Zn2SiGeP4 (space group I-4); DFT-LDA; volumetric mass density: 3.938 g/cc; average nearest-neighbor distance: 2.273 Å; lattice constant a: 5.341 Å; c-axis lattice parameter: 10.51 Å; average distance between Ge and its 4 nearest neighbours: 2.319 Å; average distance between Si and its 4 nearest neighbours: 2.246 Å
CuAgCr2Ti2S8 (space group Imm2); r2SCAN meta-GGA; volumetric mass density: 4.058 g/cc; average nearest-neighbor distance: 2.358 Å; lattice constant a: 7.088 Å; b: 7.199 Å; c-axis lattice parameter: 10.07 Å; average distance between Cu and its 4 nearest neighbours: 2.289 Å
Ga9In2AlSe3S9 (space group P31m); PBE+D3(BJ); volumetric mass density: 4.193 g/cc; average nearest-neighbor distance: 2.391 Å; lattice constant a: 6.383 Å; c-axis lattice parameter: 15.82 Å; average distance between In and its 4 nearest neighbours: 2.540 Å; average distance between Al and its 4 nearest neighbours: 2.344 Å
ordered Sc0.5Ga0.5N (space group C2/m); DFT (PBE); volumetric mass density: 5.511 g/cc; average nearest-neighbor distance: 2.155 Å; lattice constant a: 10.33 Å; b: 3.120 Å; c-axis lattice parameter: 5.401 Å; angle between the a and c axes of the conventional cell: 98.89 °
Pt2PdNi3Si3 (space group Amm2); DFT (PBE); volumetric mass density: 10.53 g/cc; average nearest-neighbor distance: 2.413 Å; lattice constant a: 3.274 Å; b: 11.32 Å; c-axis lattice parameter: 6.440 Å; average distance between Pd and its 4 nearest neighbours: 2.396 Å
LaRbSi4 (space group C222_1); DFT (PBEsol); volumetric mass density: 4.024 g/cc; average nearest-neighbor distance: 2.656 Å; lattice constant a: 9.201 Å; b: 9.366 Å; c-axis lattice parameter: 6.450 Å; average distance between Rb and its 20 nearest neighbours: 3.666 Å
ordered Ta0.25Nb0.75P (space group C2); DFT (PBE); volumetric mass density: 7.586 g/cc; average nearest-neighbor distance: 2.538 Å; lattice constant a: 4.730 Å; b: 11.41 Å; c-axis lattice parameter: 4.732 Å; angle between the a and c axes of the conventional cell: 90.11 °
Au3Ag2Eu (space group P6/mmm); DFT (PBEsol); volumetric mass density: 13.10 g/cc; average nearest-neighbor distance: 2.847 Å; lattice constant a: 5.535 Å; c-axis lattice parameter: 4.581 Å; average distance between Au and its 6 nearest neighbours: 2.776 Å; average distance between Ag and its 6 nearest neighbours: 2.793 Å
ordered Si0.625Ge0.375 (space group P-43m); DFT (PBEsol); volumetric mass density: 3.524 g/cc; average nearest-neighbor distance: 2.380 Å; lattice constant a: 5.527 Å; average distance between Si and its 4 nearest neighbours: 2.388 Å; average distance between Ge and its 4 nearest neighbours: 2.402 Å
Nb4ZnAg2Al6Si3 (space group Pmm2); DFT (PBEsol); volumetric mass density: 6.019 g/cc; average nearest-neighbor distance: 2.627 Å; lattice constant a: 3.710 Å; b: 7.454 Å; c-axis lattice parameter: 8.967 Å; average distance between Zn and its 12 nearest neighbours: 2.817 Å
GaAlIn4PAs5 (space group Cm); DFT (PBEsol); volumetric mass density: 5.152 g/cc; average nearest-neighbor distance: 2.525 Å; lattice constant a: 18.25 Å; b: 4.181 Å; c-axis lattice parameter: 8.344 Å; angle between the a and c axes of the conventional cell: 103.2 °
Mg4SO3 (space group Pm-3m); DFT (PBE); volumetric mass density: 3.066 g/cc; average nearest-neighbor distance: 2.290 Å; lattice constant a: 4.579 Å; average distance between O and its 6 nearest neighbours: 2.290 Å; average distance between S and its 6 nearest neighbours: 2.290 Å
Sn4Ag6CdLi5 (space group Fmm2); DFT (PBE); volumetric mass density: 6.968 g/cc; average nearest-neighbor distance: 2.909 Å; lattice constant a: 9.501 Å; b: 12.14 Å; c-axis lattice parameter: 10.48 Å; average distance between Li and its 12 nearest neighbours: 2.982 Å
Ti2ZrHfO8 (space group Amm2); DFT (PBEsol); volumetric mass density: 6.615 g/cc; average nearest-neighbor distance: 1.980 Å; lattice constant a: 3.476 Å; b: 6.947 Å; c-axis lattice parameter: 10.26 Å; average distance between Zr and its 4 nearest neighbours: 2.016 Å
Ga4Te3S (space group Cm); r²SCAN+D3(BJ); volumetric mass density: 5.100 g/cc; average nearest-neighbor distance: 2.490 Å; lattice constant a: 16.80 Å; b: 3.967 Å; c-axis lattice parameter: 6.833 Å; angle between the a and c axes of the conventional cell: 97.11 °
ordered InSb0.75As0.25 (space group P-43m); DFT (PBE); volumetric mass density: 5.371 g/cc; average nearest-neighbor distance: 2.779 Å; lattice constant a: 6.527 Å; average distance between Sb and its 4 nearest neighbours: 2.860 Å
Co4Mo3VSi4 (space group P-43m); DFT (PBE); volumetric mass density: 6.793 g/cc; average nearest-neighbor distance: 2.384 Å; lattice constant a: 5.517 Å; average distance between V and its 4 nearest neighbours: 2.374 Å; average distance between Mo and its 4 nearest neighbours: 2.394 Å
BiSbAsPO8 (space group Pm); DFT (PBEsol); volumetric mass density: 5.551 g/cc; average nearest-neighbor distance: 1.703 Å; lattice constant a: 4.761 Å; b: 7.114 Å; c-axis lattice parameter: 5.032 Å; angle between the a and c axes of the conventional cell: 97.63 °
Zn2MgCdS3Se (space group Cm); r2SCAN meta-GGA; volumetric mass density: 4.090 g/cc; average nearest-neighbor distance: 2.403 Å; lattice constant a: 7.922 Å; b: 7.962 Å; c-axis lattice parameter: 5.698 Å; angle between the a and c axes of the conventional cell: 90.05 °
InGaAl2Se2S4 (space group Pm); DFT (PBEsol); volumetric mass density: 3.635 g/cc; average nearest-neighbor distance: 2.342 Å; lattice constant a: 5.838 Å; b: 3.698 Å; c-axis lattice parameter: 11.10 Å; angle between the a and c axes of the conventional cell: 90.44 °
Ti2SrBaO6 (space group R3m); DFT (PBEsol); volumetric mass density: 5.640 g/cc; average nearest-neighbor distance: 2.064 Å; lattice constant a: 5.573 Å; c-axis lattice parameter: 13.68 Å; average distance between Ba and its 12 nearest neighbours: 2.789 Å; average distance between Sr and its 12 nearest neighbours: 2.790 Å
HfWS2Se2 (space group Pm); r²SCAN+D3(BJ); volumetric mass density: 7.722 g/cc; average nearest-neighbor distance: 2.493 Å; lattice constant a: 6.582 Å; b: 3.370 Å; c-axis lattice parameter: 11.71 Å; angle between the a and c axes of the conventional cell: 104.7 °
InB3N2P2 (space group Cm); DFT (PBEsol); volumetric mass density: 3.790 g/cc; average nearest-neighbor distance: 1.685 Å; lattice constant a: 14.63 Å; b: 2.801 Å; c-axis lattice parameter: 10.21 Å; angle between the a and c axes of the conventional cell: 96.32 °
AgCu3Li4S4 (space group I-42m); DFT (PBEsol); volumetric mass density: 4.269 g/cc; average nearest-neighbor distance: 2.399 Å; lattice constant a: 5.639 Å; c-axis lattice parameter: 11.12 Å; average distance between Cu and its 10 nearest neighbours: 2.647 Å; average distance between Ag and its 10 nearest neighbours: 2.692 Å
Bi4Pt4Hf2SrBa (space group R3m); DFT (PBEsol); volumetric mass density: 11.67 g/cc; average nearest-neighbor distance: 2.780 Å; lattice constant a: 4.647 Å; c-axis lattice parameter: 50.19 Å; average distance between Sr and its 10 nearest neighbours: 3.290 Å; average distance between Ba and its 10 nearest neighbours: 3.488 Å
Cd2GeSiO6 (space group R3); DFT (PBE); volumetric mass density: 6.191 g/cc; average nearest-neighbor distance: 1.913 Å; lattice constant a: 5.069 Å; c-axis lattice parameter: 15.24 Å; average distance between Cd and its 3 nearest neighbours: 2.211 Å
LiNa2S3 (space group Amm2); DFT (PBEsol); volumetric mass density: 2.042 g/cc; average nearest-neighbor distance: 2.459 Å; lattice constant a: 5.133 Å; b: 12.82 Å; c-axis lattice parameter: 7.370 Å; average distance between Na and its 6 nearest neighbours: 2.797 Å
Cd2SiO4 (space group Fd-3m); DFT (PBEsol); volumetric mass density: 6.372 g/cc; average nearest-neighbor distance: 1.852 Å; lattice constant a: 8.709 Å; average distance between Si and its 4 nearest neighbours: 1.670 Å
Sn2SiGeO8 (space group Pm); DFT (PBEsol); volumetric mass density: 6.217 g/cc; average nearest-neighbor distance: 1.901 Å; lattice constant a: 4.506 Å; b: 3.016 Å; c-axis lattice parameter: 9.163 Å; angle between the a and c axes of the conventional cell: 90.47 °
In4AlGaAs2Sb4 (space group Cm); DFT (PBEsol); volumetric mass density: 5.436 g/cc; average nearest-neighbor distance: 2.613 Å; lattice constant a: 7.633 Å; b: 13.28 Å; c-axis lattice parameter: 7.636 Å; angle between the a and c axes of the conventional cell: 109.7 °
Pt5PdFeMn (space group Amm2); DFT (PBE); volumetric mass density: 16.52 g/cc; average nearest-neighbor distance: 2.750 Å; lattice constant a: 3.925 Å; b: 7.817 Å; c-axis lattice parameter: 7.816 Å; average distance between Pt and its 12 nearest neighbours: 2.767 Å
Sn5SiGe6 (space group P31m); DFT (PBE); volumetric mass density: 5.150 g/cc; average nearest-neighbor distance: 2.576 Å; lattice constant a: 7.456 Å; c-axis lattice parameter: 7.081 Å; average distance between Si and its 4 nearest neighbours: 2.451 Å; average distance between Sn and its 4 nearest neighbours: 2.685 Å